DFT results

r2SCAN meta-GGA gives an arsenic substitutional on oxygen in monoclinic hafnium dioxide (O site type: 3 × Hf at mean 2.08 Å, spin polarization 0 μB at q = +3 and 1 μB at q = +2, metastable minimum used for q = +3) (remark: it has rearranged away from the named sites; one charge is never the lowest (negative U); the host also self-traps holes; such barriers missed their lab check, and real ones can be far lower) a classical activation energy for hole capture at charge +2, from the CC diagram of 0.15 eV and a Marcus activation energy for hole capture by the defect in charge state +2 of 0.01 eV.